Computed values

monoclinic Cr2Rb2Cs4O7 [No. 14]; PBE+U; maximum site-projected spin moment 1.950 μB
MgZn4O5 [I-4m2], +2% biaxial strain in the (110) plane; MACE-MPA-0 (machine-learned potential); energy difference ΔE with respect to the unstrained lattice 3.126 meV/atom; average in-plane stress (tensile positive) 1.959 GPa
rhombohedral SnZnFe4W2 [No. 166], AFM, alternating (10-10) planes; vdW-DF2; density of states N(E) averaged over approximately E_F ± 0.4 eV 0.613 states/eV per atom; maximum site-projected spin moment 1.207 μB
hexagonal GeSb4Te7 [No. 164]; vdW-DF; formation energy per atom -0.14 eV atom⁻¹; vs measured: formation enthalpy -135.32 kJ/mol (layered tetradymite-like, 298 K, silver-saturated, extrapolated from 455-505 K, EMF of galvanic cells)